DFT results

With r²SCAN+rVV10//rev-vdW-DF2, we obtain for adsorbed CHNH$_{2}$ on the Si-terminated (011) surface of MnP-type RhSi (axis convention b < a < c) (remark: the same calculation in rev-vdW-DF2 missed its lab check) a formation energy relative to CH$_{4}$(g), NH$_{3}$(g) and H$_{2}$(g) of 1.26 eV. Calculations on the etch step (*Si)GeHF2 + HF(g) + H2O(g) → *SiH + GeHF3(g) + H2O(g) (HF breaking the last Ge-Si back bond, with H2O as the proton's relay) on Si(111), with one H on each top Si atom (1.15 nm² cell) with HSE06-D3(BJ)//r²SCAN+rVV10 (remark: its k-points omit Γ, so the gap may be too wide) yield a theoretical thin-slab energy gap before the reaction step, taking surface states into account of 1.85 eV, a HOMO level of the slab before the etch step (E$_{vac}$ = 0) of -5.75 eV, a vacuum-aligned LUMO level of the starting slab of -3.90 eV, a theoretical thin-slab band gap including surface states at the transition state of 1.86 eV, a theoretical E$_{g}$ (thin slab with surface states, after the step, any gaseous product desorbed) of 1.85 eV and an E$_{HOMO}$ − E$_{vac}$ of the slab (after the step, any gaseous product desorbed) of -5.27 eV. Calculations on the reaction Ge (adatom) + Al (top layer) → Ge (top layer) + Al (adatom) (an adatom's exchange into the top layer) on clean AlN(11-20) (1.07 nm² cell) with r²SCAN+rVV10 (remark: not checked against measurements; a higher saddle may lie on the way) yield a barrier height of 2.63 eV and a reverse barrier of 1.45 eV. Calculations on the reaction O-SiMe2(NMe2)* + OH → O-SiMe(NMe2)(OH)* + Me (ligand's substitution by a radical; following O-H* + SiMe2(NMe2)2 → O-SiMe2(NMe2)* + HNMe2; the grafted Si is bonded to one O of the surface) on α-cristobalite SiO2(101) with 4.9 single silanols per nm² (1.63 nm² cell) with r²SCAN+rVV10 yield a zero-point vibrational energy (ZPVE) correction to the reaction energy between separated reactants and separated products of -0.01 eV. With HSE06 on r²SCAN geometries, we obtain for a Zn atom (bonded to 4 O; 3.81 Å from the defect) at an O vacancy (charge 0; the missing O was bonded to 3 In; nearest metals In at 1.7 Å, In at 1.8 Å, In at 2.1 Å, Zn at 3.1 Å and In at 3.2 Å) in amorphous form of InGaZnO$_{4}$ (remark: such values missed their lab check; a learned potential made the glass) a C_Q(⁶⁷Zn) of 22.7 MHz. Calculations on isopropoxodimethylaluminium adsorbed on bare Co(0001) (0.84 nm² cell) with r²SCAN+rVV10 yield a d$_{min}$(O_molecule–Co_surface) of 1.94 Å, a d$_{min}$(Al_molecule–Co_surface) of 2.67 Å, a largest Al-O bond stretch on adsorption of 7 % and a net Bader charge of the adsorbed molecule of 0.04 e. With scalar-relativistic Hartree-Fock, we obtain for an isolated pair of neutral Ne and Re atoms (lowest electronic state found, head-on collision, by centre-of-mass energy) (remark: not checked against measurements) a turning-point distance for a collision energy of 300 eV of 0.723 Å, a turning-point distance for a collision energy of 1000 eV of 0.515 Å and a turning-point distance for a collision energy of 3000 eV of 0.3523 Å. Calculations on an O atom (neighbours Ga at 1.91 Å (which has 5 O), Ga at 2.13 Å (5 O), Ga at 2.23 Å (5 O), In at 2.25 Å (5 O)) in amorphous oxide with a metal composition of In:Ga:Zn = 4:2:3 (defect-free, quenched sample 6) with LAK ΔSCF on r²SCAN geometries (remark: not checked against measurements; a learned potential made the glass) yield an O 1s BE shift vs. mean O BE of the defect-free film of 0.22 eV. With HSE06 on r²SCAN+rVV10 geometries, we obtain for tetragonal (P42/nmc) Hf0.5Zr0.5O2 with Y on 6.25% of the cation sites and Ta on 6.25% of the cation sites (clamped to the polar phase's (001) plane at -2% biaxial strain, in its own lowest orientation, one quasi-random Hf14Zr14Y2Ta2O64 cell) (remark: not checked against measurements) a theoretical energy band gap (counting any defect levels) of 5.45 eV. With LAK + Boltzmann transport with a constant mean free path, we obtain for PbTaS2 (P63/mmc) (r2SCAN structure) (remark: not checked against measurements) a three-axis average of the transverse orbital MR at a field-mean free path product of 100 T nm of 1.0 %, a three-axis average of the transverse orbital MR at a field-mean free path product of 1000 T nm of 19 %, an orbital Δρ/ρ (B ∥ I, three-axis average, Bℓ = 100 T nm) of 0.49 % and an orbital Δρ/ρ (B ∥ I, three-axis average, Bℓ = 1000 T nm) of 5.6 %. Calculations on Be on Ge's site in zinc-blende GeSi (F-43m) (ordered model, charge -2, no free-carrier scattering, 1e20 defects/cm³) with PBEsol (partly with r²SCAN force constants) + T-matrix and Boltzmann transport (remark: the same calculation in r2SCAN missed its lab check on dopants that give free carriers; from a small supercell, whose images affect the defect strongly; the real, disordered material conducts heat much less well) yield a lattice contribution to the thermal conductivity at 200 K of 99.1 W/mK, a lattice contribution to the thermal conductivity at 400 K of 53.8 W/mK and a lattice contribution to the thermal conductivity at 600 K of 37.0 W/mK. Calculations on gaseous TaCl4(OEt)⁻ (doublet, anion of: tetrachloro(ethoxo)tantalum) with ωB97X-D3(BJ) yield a widest Cl–Ta–O angle of 121 deg. Calculations on the reaction CH$_{3}$CCl$_{3}$(g) + e⁻ → CH$_{3}$CCl$_{2}$⁺(g) + Cl(g) + 2e⁻ (parent molecule: 1,1,1-trichloroethane) with ωB97M-V//ωB97X-D3(BJ) yield a thermochemical threshold at 0 K of 10.72 eV. With RPBE//rev-vdW-DF2, we obtain for CO$_{2}$* decomposition into CO* and O* on rhodium (111) precovered with 6.0 CO nm⁻² (1.01 nm² cell) an E$_{a}$,rev (from separately adsorbed products) of 1.16 eV, a transition-state energy referenced to the vapour-phase reactant of 1.45 eV and an E$_{TS}$(covered) − E$_{TS}$(clean), both relative to the gas phase of 0.37 eV. With optB86b-vdW, we obtain for a bilayer of α-In2Se3-type In2S3 (fourfold side down) on α-In2Se3-type In2S3 (fourfold side up) sliding from AcBbA BaAcB to AcBbA CbBaC stacking (sites lettered from the bottom, anions in capitals) (remark: not checked against measurements; a layer's own planes slip at some shifts, so it may keep its form only by symmetry; sensitive to the choice of valence shells; a change to the β form may be easier than sliding) a sliding barrier (out of AcBbA CbBaC stacking) of 21.36 meV per unit cell, a sliding barrier per area (out of AcBbA CbBaC stacking) of 1.637 meV/Å² and a sliding barrier (out of AcBbA BaAcB stacking) of 18.93 meV per unit cell. Calculations on the gas-phase dissociative ionization e⁻ + ZnMe(OPh) → ZnMe⁺ + OPh + 2 e⁻ with ωB97M-V//ωB97X-D3(BJ) (remark: not checked against measurements) yield a thermochemical threshold at 0 K of 10.42 eV.